Computed values

transition-state theory on r2SCAN+rVV10 (no better than guessing on published processes) predicts that the initial uptake of W(CO)6 after the inhibitor butanethiol (100 Pa; a full layer wherever it stays) on bare TiN(100) versus amorphous SiO2 with 4.1 OH per nm² (precursor at 10 Pa) (remark: this method missed its lab check on sticking probabilities; first steps on ideal surfaces, not a film's selectivity; one patch of a glass that a learned potential made; the slab has a lower form; this approach missed its lab check on selectivity; uptake on TiN(100) may be too low) has a decimal log of the ratio of uptake rates on TiN(100) and on SiO2 at 150 °C of -50.1, a decimal log of the ratio of uptake rates on TiN(100) and on SiO2 at 250 °C of -40.8 and a decimal log of the ratio of uptake rates on TiN(100) and on SiO2 at 350 °C of -34.4.